Calculated properties

Crystal, System, Theory, Remark, "Shortest adsorbate–surface O–Cu distance (O of the adsorbate, Cu of the surface) [Å]", "Shortest adsorbate–surface H–O distance (H of the adsorbate, O of the surface) [Å]", net charge of the adsorbed molecule by Bader charge analysis [e]
bare (111) face of copper, "H2O adsorbed on a full inhibitor layer of acetic acid (bound by AcOH → C2H3O2* + ½ H2; 6.7 per nm²), 1.48 nm² surface unit cell", r2SCAN+rVV10, includes a rearrangement of the surface, 2.11, 1.70, 0.05